First-principles data

r2SCAN+rVV10 with HSE06 band edges predicts that Te vacancy in Ga2Te3 in Cc (site 4a at 0.13 0.42 0.36) has an unpaired-spin count for q = 0 of 0.00, an unpaired-spin count for q = -1 of 1 and an unpaired-spin count for q = -2 of 0.00. r2SCAN with HSE06 band edges gives a N vacancy in Be2SrN2 in I4/mcm (remark: further charges may be stable) an unpaired-spin count for q = +3 of 0.00, an unpaired-spin count for q = +2 of 1 and an unpaired-spin count for q = +1 of 0.00. r2SCAN with HSE06 band edges gives a F vacancy in V3Sr5O12F in P63/m (remark: further charges may be stable) an unpaired-spin count for q = +1 of 0.00 and an unpaired-spin count for q = 0 of 1. r2SCAN with HSE06 band edges predicts that a native Na interstitial in Na2KP3O9 in P-1 has an unpaired-spin count for q = +1 of 0.00 and an unpaired-spin count for q = 0 of 1.